DFT results

According to PBEsol, a (001) slab of tantalum vanadium carbide Ta$_3$V$_2$C$_5$ (Immm, #71) (23.0 Å slab) has a γ$_{surf}$ of 3.83 J m-2.
According to PBE, the (001) surface of SiGe (Pmma) (11.2 Å film, hydrogen-capped) has a surface formation energy with respect to the bulk and H$_2$ molecules of 0.680 J m-2.